* hafnium dodecaboride (HfB12) (space group Fm-3m, #225): HSE electronic DOS in a window of about ±0.4 eV centered on the Fermi energy 0.089 states/eV per atom
* Al8Cu2Ni2Ru3W (space group Fmmm, #69): r²SCAN electronic DOS in a window of about ±0.4 eV centered on the Fermi energy 0.475 states/eV per atom